Computed values

r2SCAN+rVV10 gives the clean p(2×2)-reconstructed Si(100) surface with asymmetric (buckled) dimers after uptake of 16.9 F atoms/nm² (simulation cell with a 1.18 nm² cross-section parallel to the surface) (remark: a rebuilt layer, which a real surface needn't reach; this method missed its lab check on level shifts) a highest occupied level of the slab (relative to vacuum) of -6.84 eV and a lowest unoccupied level of the slab (relative to vacuum) of -5.27 eV.

r2SCAN+rVV10 predicts that the etch step (*O)SiF3 + HF(g) + HF(g) → *OH + HF(g) + SiF4(g) (HF breaking the last Si-O back bond, with a second HF as the proton's relay; once the site has reacted with 1 HF) on α-quartz SiO2(0001) with 9.7 F per nm² (1.44 nm² cell) (remark: one edge is a state of the slab's back) has a highest occupied level of the slab (before the step, relative to vacuum) of -9.24 eV, a lowest unoccupied level of the slab (before the step, relative to vacuum) of -2.67 eV, a highest occupied level of the slab (after the step, with any gaseous product gone, relative to vacuum) of -9.00 eV and a lowest unoccupied level of the slab (after the step, with any gaseous product gone, relative to vacuum) of -2.51 eV.